DFT results

With hybrid DFT (HSE06), we obtain for a Ga vacancy near the interface of SiO2 on GaN(1-100) (1.5 Å into the GaN from interface 2, at a site bonded to 4 N) (remark: one site in one model; not converged with the cell's size; this method missed its lab check) a position of the vertical -2 → -3 level above the top of the valence band of GaN of 3.49 eV, a Franck-Condon shift in the final state of the -2 → -3 charge transition of 0.82 eV, a position of the vertical -3 → -2 level above the top of the valence band of GaN of 1.94 eV, a Franck-Condon shift in the final state of the -3 → -2 charge transition of 0.73 eV and a 1D configuration coordinate offset ΔQ, charge states -2/-3 of 1.9 amu^½ Å.